First-principles data

When Pd3Si2 (R-3m) is calculated with SevenNet-l3i5 (machine-learned potential), the B0 is 129 GPa. When Zn4SSe2Te (Pmm2) is calculated with Stillinger-Weber (force field), the B0 is 81 GPa. When MgTiCuZn (F-43m) is calculated with HSE06, the B0 is 96 GPa. We ran PET-OMat-S (machine-learned potential) on Nb3Mn (Cmmm) and found that its B0 is 168 GPa. We ran MACE-MPA-0 (machine-learned potential) on Eu3Sn2Se2Te3 (R3m) and found that its B0 is 39 GPa. We ran PBEsol on MgZnHgO3 (P2/m) and found that its B0 is 131 GPa. When Hf4CuGa (I422) is calculated with HSE06, the B0 is 119 GPa. When ordered Mg1.5Cd1.5Zn2Sn (I4/mmm) is calculated with PET-OMAD-S (machine-learned potential), the B0 is 56 GPa. When ordered Ba0.5Sr0.5FeO3 (Fm-3m) is calculated with HSE06, the B0 is 160 GPa. When SrAlN (P4/nmm) is calculated with MACE-MPA-0 (machine-learned potential), the B0 is 62 GPa. When calcite-type GaBO3 is calculated with PET-OMAD-S (machine-learned potential), the B0 is 197 GPa. We ran LDA on Hg3Ag (Cmmm) (remark: doubtful: it relaxed to a cell whose proportions differ from the given one's by over 8%) and found that its B0 is 155 GPa.